With r²SCAN, we obtain for the (001) surface of MoPt2 [Immm] (8.3 Å film) a surface energy per unit area of 2.44 J m⁻².
Calculations on a (100)-oriented surface of orthorhombic CuBa2O3 [Immm] (3.8 Å film) with MACE-MPA-0 (machine-learned potential) yield a surface energy per unit area of 0.56 J m⁻².
With MACE-MPA-0 (machine-learned potential), we obtain for a (010)-oriented surface of orthorhombic MgSrH4 [Cmc21] (13.3 Å film) a surface energy per unit area of 0.49 J m⁻².
With HSE, we obtain for a (10-10)-oriented surface of trigonal Pb6STe5 [P-3m1] (7.8 Å film) a surface energy per unit area of 0.31 J m⁻².